Simulation summary

PBE0@PBE gives a (11-20)-oriented surface of NaInSe<sub>2</sub> (R-3m, #166) (t<sub>film</sub> = 9.9 Å) an electron affinity χ of 3.38 eV.
LDA predicts that YIrSi (Pnma) has a density of states N(E) averaged over approximately E<sub>F</sub> ± 0.4 eV of 0.443 states/eV per atom.
PET-OMAD-S (machine-learned potential) gives Cu<sub>10</sub>AlZn<sub>3</sub>Ga<sub>2</sub> (Amm2, #38) a bulk elastic modulus of 128 GPa.
SevenNet-l3i5 (machine-learned potential) predicts that Co<sub>4</sub>Pd<sub>3</sub>Ni<sub>3</sub> (P3m1, #156) has a VRH shear modulus G of 62.71 GPa, an isotropic Young's modulus in the Voigt–Reuss–Hill (VRH) scheme of 169.9 GPa, a second-order elastic constant C<sub>11</sub> of 294.6 GPa, a second-order elastic constant C<sub>12</sub> of 166.3 GPa, a second-order elastic constant C<sub>13</sub> of 119.0 GPa and a second-order elastic constant C<sub>33</sub> of 361.4 GPa.
r2SCAN gives a P<sub>Sb</sub> center (4-fold site) in Ba<sub>2</sub>Cu<sub>4</sub>AsSb<sub>3</sub> (C222, #21) (substituted fraction x = 1/9) an a-axis lattice constant of 6.519 Å, a unit-cell edge length b of 6.526 Å, a length of lattice vector c of 10.50 Å, an avg. dopant–NN distance (4 neighbors) of 2.372 Å and a per-atom volume change ΔV/V<sub>0</sub> of -1.866 %.
SevenNet-0 (machine-learned potential) predicts that Ca2MgRh2 (P4/mbm) (remark: without LO-TO splitting) has a highest Γ-point phonon frequency of 243 cm-1.
GW (G₀W₀@r2SCAN) gives Ga8P3As4Sb (Pm) a calculated largest gap near E<sub>F</sub> of 1.316 eV and a calculated energy gap between occupied and unoccupied states of 1.316 eV.
MACE-MPA-0 (machine-learned potential) gives a (110)-oriented surface of TiNb (Pm-3m, #221) (t<sub>film</sub> = 4.6 Å) a surface energy of 1.70 J/m2.
MACE-MPA-0 (machine-learned potential) gives an Yb<sub>Al</sub><sup>0</sup> center (14-fold site) in YbCu<sub>4</sub>Al<sub>8</sub> (Immm, #71) (pure-element reservoirs, 26-atom supercell) a formation enthalpy of 0.40 eV.
LDA predicts that Mg<sub>7</sub>In<sub>4</sub>Sn (P-3m1, #164) has a density of states N(E) averaged over approximately E<sub>F</sub> ± 0.4 eV of 0.349 states/eV per atom.
HISS gives the (100) surface of γ-TeO2 (P212121) (6.4 Å film) (remark: doubtful: it includes the strain energy of another functional's geometry) a surface energy of 0.53 J/m2.
HSE06 predicts that a Nb<sub>Ru</sub> center in B2 TiRu (6.25% Nb doping) has a density of states N(E) averaged over approximately E<sub>F</sub> ± 0.4 eV of 0.318 states/eV per atom.
SevenNet-0 (machine-learned potential) gives a Mn<sub>Ti</sub><sup>0</sup> center (8-fold site) in Ti<sub>3</sub>MnPd<sub>4</sub> (P4/mmm, #123) (pure-element reservoirs, 32-atom supercell) a formation enthalpy of 0.92 eV.
mBEEF gives Ag5Cu3 (Pmm2) a density of states N(E) averaged over approximately E<sub>F</sub> ± 0.4 eV of 0.270 states/eV per atom.
r2SCAN+SOC gives TiIrZn<sub>2</sub> (F-43m, #216) a mean atomic volume of 14.3 Å3/atom.
r2SCAN gives SrSiV<sub>2</sub>O<sub>8</sub> (P-3, #147) (remark: doubtful) a harmonic mean of the directional hole effective masses of 1.813 m0.
PBEsol gives a (10-10) film of Mo2GaC (about 8 Å thick, with In for the outermost Ga) a mean nearest-neighbour (NN) spacing of 2.246 Å, a height difference Δz between the highest and lowest atoms of 7.661 Å and a nearest-neighbour distance from a substitution site to the rest of the slab of 2.967 Å.
r2SCAN+rVV10 gives CoPTe (P213) an electron effective mass m* of 2.61 m0.
HISS predicts that a (10-11)-oriented surface of HfTi<sub>6</sub>Sn<sub>4</sub> (R-3m, #166) (t<sub>film</sub> = 4.8 Å) has a calculated band gap of 0.00 eV.
PBEsol+DMFT predicts that a v<sub>Ni</sub><sup>0</sup> center (site 2 of 5) in VNi<sub>14</sub>Si (P4/mmm, #123) (simulation box of 32 atoms) has a largest paramagnetic-state d-shell local moment at long times of 0.336 μ_B and a max. d-shell μ<sub>inst</sub> of 1.897 μ_B.
LDA gives V2WGe6 (C222) a density of states N(E) averaged over approximately E<sub>F</sub> ± 0.4 eV of 0.472 states/eV per atom.
SevenNet-0 (machine-learned potential) gives Sr<sub>3</sub>CaAl<sub>4</sub>O<sub>10</sub> (P1, #1) a mean atomic volume of 12.7 Å3/atom.
PBEsol predicts that InAl<sub>5</sub>N<sub>5</sub>As (P3m1, #156) has a density of states N(E) averaged over approximately E<sub>F</sub> ± 0.4 eV of 0.121 states/eV per atom.
LDA predicts that YZrCo<sub>2</sub> (P4/mmm, #123) has a density of states N(E) averaged over approximately E<sub>F</sub> ± 0.2 eV of 0.914 states/eV per atom and a largest on-site spin moment of 0.000 μ_B.